The reaction [C2H3O2]* + HfCl4 → Cl* + [C2H3O2]HfCl3 at a full inhibitor layer of acetic acid (bound by AcOH + OH* → C2H3O2* + H2O; 0.7 per nm²) on methylated amorphous SiO2 with 2.8 × 10¹⁴ Si-CH3/cm² and 1.4 × 10¹⁴ OH/cm² (SiOCH model) (surface cell area 1.45 nm², p = 10 Pa) was studied in transition-state theory on r2SCAN+rVV10 (remark: not checked against measurements; one patch of a glass that a learned potential made; the slab may have a lower form; with estimated vibrations), where its log10 of the site-normalized net reaction rate in s⁻¹ at 150 °C, with competing channels neglected equals -5.4, its log10 of the site-normalized net reaction rate in s⁻¹ at 250 °C, with competing channels neglected equals -4.6 and its log10 of the site-normalized net reaction rate in s⁻¹ at 350 °C, with competing channels neglected equals -4.1.